Simulation summary

Formula; Space group; Case; Theory; Result
tetragonal SrPdZnAsSb; P4/nmm, no. 129; -; vdW-DF; density of states within about 0.2 eV of the Fermi level 0.510 states/eV per atom
MnCoNi6; Pmm2; -0.75% uniaxial strain along [001]; DFT (PBEsol); "density of states within about 0.2 eV of the Fermi level 1.210 states/eV per atom; spin polarisation near the Fermi level -53.97 %; largest spin moment on one atom 3.005 μB; energy relative to the unstrained cell 0.538 meV/atom; uniaxial stress, positive in tension -1.965 GPa"